Ca3AgO4 (Pm-3m) was studied in r2SCAN+DMFT at 600 K, where its magnetic ions' share of the states at the poorer edge of that gap equals 0.00 %. Within PBEsol+DMFT at 600 K, CsNiO2 (Cmce) (double counting: following, bands: pbesol, kelvin: 600) is found to have a magnetic ions' share of the states at the poorer edge of that gap of 63 %. spinel cobalt chromite (Fd-3m, cubic) (double counting: following, bands: pbesol, kelvin: 600) was studied in PBEsol+DMFT at 600 K, where its magnetic ions' share of the states at the poorer edge of that gap equals 68 %. Within r2SCAN+DMFT at 600 K, GeVO4 (P-421m) is found to have a magnetic ions' share of the states at the poorer edge of that gap of 86 %. MnVO3 (Pnma, orthorhombic) was studied in PBEsol+DMFT at 600 K, where its magnetic ions' share of the states at the poorer edge of that gap equals 81 %.